DFT results

crystal, system, functional, remark, Y solution energy with bixbyite Y₂O₃ and H₂O as sources and monoclinic ZrO₂ as sink [eV per Y], change in E_vac(dopant side) − E_vac(far side) due to doping [eV]
"m-ZrO₂ (1̄11) slab in vacuum (P21/c, 6 cation layers)", "unpassivated, 1 Y on Zr sites plus 1 interstitial H per 44 Å² surface cell, dopants in the subsurface cation layer", r2SCAN on r2SCAN+rVV10 geometries, not checked against measurements, 0.109, 0.08